| Compound | Space group | Functional | Result |
|---|---|---|---|
| cubic Hf2SnN4 | No. 227 | r²SCAN | magnetic moment 0.00 μ_B/atom |
| trigonal LiCaTeI | No. 164 | r²SCAN+rVV10 | electron density-of-states effective mass 2.80 m_0; m*_DOS,h 2.35 m_0; closest approach in energy of the next band to the lowest conduction band in the vicinity of the CBM 0.06 eV; effective electron mass mn* in the direction of lowest mass 0.47 m_0; heaviest principal electron mass 23.68 m_0; energy separation between the CBM and the opposite-spin conduction band edge 0.00 eV |
| tetragonal Bi2MgO4 | No. 135 | HSE | calculated energy band gap 3.49 eV |
| Mg11Cd6SnSe6S12 | P1 | HSEsol | magnetic moment 0.00 μ_B/atom |